{"formula": "NaCl-type MgO–ZnO superlattice with (110) orientation", "case": "alternating 2 and 2 cation planes, zero stress", "xc": "PBEsol", "remark": "not checked against measurements", "E − [0.5 E(rs-MgO) + 0.5 E(wz-ZnO)] [meV per formula unit]": 103.1}